Ti in place of Al at the RuAl(110) / TiN(111) (N-terminated) coincidence interface (lowest-energy site, one solute atom per 1.64 nm², 13:21 surface unit cell match, twist angle 11.3°, TiN strain 1.7% and -1.2%) was studied in r²SCAN (remark: an idealized interface, with no sites tried inside the TiN), where its shortest Ti-N distance from the solute equals 2.07 Å, its shortest Ti-Ru distance from the solute equals 2.55 Å, its Bader charge of the Ti solute equals 1.64 e and its Voronoi volume of the Ti solute equals 11.9 Å³.